Computed values

VSnS2Se2 [P-3m1], Bi substituting for Sn, 1 in 4 | mBEEF | DOS within ~0.4 eV of EF: 0.386 states/eV per atom | spin polarisation in the vicinity of the Fermi level: 62.77 % | net magnetic moment of the simulation cell (spin only): 4.047 μB | largest local magnetic moment (spin contribution): 1.580 μB
tetragonal Ta4GaP [No. 124] | r²SCAN | length of lattice vector a: 6.141 angstrom | cell length c: 5.126 angstrom